Simulation summary

* rutile RuO2: GAM formation energy per atom -0.69 eV/atom; vs lab value: formation enthalpy -305 kJ/mol, or -1.054 eV/atom